First-principles data

Compound	Symmetry	Case	Theory	Result
NaLi5Sn4	R3m	electrons	HSE06 + SOC	Seebeck coefficient at 300 K (doping 1e+21 per cm³) -7 μV/K
tetragonal CaSr₂PN	P4/mmm	holes	HSE06 + SOC	Seebeck coefficient at 300 K (doping 1e+18 per cm³) 436 μV/K; Seebeck coefficient at 300 K (doping 1e+19 per cm³) 246 μV/K; Seebeck coefficient at 300 K (doping 1e+20 per cm³) 98 μV/K; Seebeck coefficient at 300 K (doping 1e+21 per cm³) 33 μV/K